First-principles data

ωB97M-V//r2SCAN+rVV10 predicts that the reaction O-H* + Zr(NMe2)4 → O-Zr(NMe2)3* + HNMe2 (first ligand exchange) on α-cristobalite SiO2(101) with 4.9 single Si-OH groups per nm² (surface cell area 1.63 nm²) (remark: not checked against measurements) has an adsorption energy before reaction (negative if bound) of -1.03 eV, a reaction energy ΔE, separated reactants → separated products of -1.68 eV, a ΔE_rxn from the separated reactants to the separated products, at the most favourable site found of -1.94 eV, a reaction energy from separated reactants to adsorbed products, before desorption of -2.68 eV and an energy needed to release the adsorbed product into the gas phase of 1.00 eV.